[DFT (r2SCAN)] VC [Fm-3m], interstitial H, most stable site, H next to 1 C (remark: run without spin, though r2SCAN would give the crystal moments): minimum H-C distance = 1.13 Å, distance from H to the nearest ideal C lattice site = 1.07 Å
[DFT (r2SCAN)] ZrC [Fm3̄m], hydrogen interstitial, most stable site, H next to 1 C: minimum H-C distance = 1.14 Å, distance from H to the nearest ideal C lattice site = 1.08 Å
[DFT (r2SCAN)] MoC [P6̄m2], Hᵢ migration, at the highest saddle for diffusion in three dimensions, H next to 1 C, host C displaced off the lattice sites: minimum H-C distance = 1.12 Å, distance from H to the nearest ideal C lattice site (vacant) = 0.86 Å, hydrogen hopping distance = 2.01 Å